Computed values

When KSrPdAg (Amm2) is calculated with LAK, the computed VBM–CBM gap is 0.0 eV.